Computed values

Q: What does rev-vdW-DF2 give for an ordered monolayer of the phosphonic acid C4H11O3P (R-PO(OH)2 → RPO3H* + ½ H2, R = butyl) on clean ZrN(100) surface (4.77 molecules per nm², 1 per cell) (remark: this kind of calculation missed its lab check; such changes were mostly too negative)?
A: The change in work function on coating is 0.18 eV.

Task: estimate the optB88-vdW//rev-vdW-DF2 result for CH$_{3}$F on the mixed hafnium/nitrogen-terminated HfN (100) surface (remark: the same calculation in rev-vdW-DF2 missed its lab check).
Answer: adsorption energy (negative if bound) -0.54 eV and formation energy (against CH4(g), HF(g) and H2(g)) 0.53 eV

Task: estimate the DFT (r2SCAN) result for a Mo substitutional on Al (Mo$_{Al}$) in corundum (aluminum oxide) (net spin 2 μB at charge +1 and 3 μB at charge 0) (remark: such values missed their lab check).
Answer: relaxation energy (charge +1, from the geometry of charge 0) 1.05 eV, Huang Rhys factor (charge +1, from the geometry of charge 0) 11, effective phonon energy (charge +1, along the +1/0 configuration coordinate) 85 meV, relaxation energy (charge 0, from the geometry of charge +1) 1.08 eV, Huang Rhys factor (charge 0, from the geometry of charge +1) 12 and effective phonon energy (charge 0, along the +1/0 configuration coordinate) 84 meV

Q: What does r2SCAN on PBEsol geometries give for a random distribution of La on the Si sublattice of tetragonal lanthanum disilicide (LaSi$_{2}$) (I4$_{1}$/amd) (6.2 per 100 lattice sites, or 9% of the Si sites) (remark: from only two cells; the lattice partly rebuilt itself on relaxing; a cell changed shape, which a film might not allow)?
A: The rough share of the projected density of states at the Fermi level (on La) is 68 % and the rough share of the projected density of states at the Fermi level (on Si) is 32 %.

Q: What does hybrid DFT (HSE06) give for N in an interstitial position (N$_{i}$) in monoclinic zirconium dioxide (net spin 0 μB at charge +5 and 1 μB at charge +4, in a metastable form at charge +5) (remark: a lower electronic state was found; one charge is never the lowest (negative U); an unsure charge correction; such energies were too low in their lab check)?
A: The vertical emission energy if radiative (electron capture at charge +5) is 3.28 eV.

Task: estimate the TASK result for Si on Hf's site near the interface of monoclinic HfO2(001) on amorphous SiO2 (5.8 Å into the monoclinic HfO2 from interface 1, at a site bonded to 7 O) (remark: one site in one model; the same calculation in HSE06 missed its lab check).
Answer: transition level above valence band of monoclinic HfO2 (0/-1) 4.80 eV and transition level above valence band of monoclinic HfO2 (-1/-2) 5.05 eV

Task: estimate the G0W0@ωB97X-D3(BJ)//ωB97X-D3(BJ) result for gaseous HfH2Cl2 (name: dichlorodihydridohafnium) (remark: not checked against measurements).
Answer: binding energy of occupied level 1 (counted from the highest, with levels of like energy grouped) 11.3 eV, binding energy of occupied level 2 (counted from the highest, with levels of like energy grouped) 12.0 eV, binding energy of occupied level 3 (counted from the highest, with levels of like energy grouped) 12.4 eV, binding energy of occupied level 4 (counted from the highest, with levels of like energy grouped) 12.7 eV, binding energy of occupied level 5 (counted from the highest, with levels of like energy grouped) 13.0 eV and binding energy of occupied level 6 (counted from the highest, with levels of like energy grouped) 13.5 eV

Q: What does DFT (r2SCAN) give for Lu-doped InGaZnO$_{4}$ (R3m, 11.1% of Ga sites substituted, 1.4×10²¹ cm⁻³) (crystal with Ga and Zn in separate layers, periodic array of neutral dopants, at the undoped r2SCAN lattice, no spin-orbit coupling) (remark: not checked against measurements)?
A: The band velocity relative to the undoped band's (corrected for the array's band folding, conduction band, at the level that one electron per dopant would reach) is 1, the spectral weight kept by the unfolded band (conduction band, at the level that one electron per dopant would reach) is 97 %, the share of the band on Lu (conduction band, at the level that one electron per dopant would reach) is 1.1 % and the share of the band on the replaced atom before doping (conduction band, at the level that one electron per dopant would reach) is 1.8 %.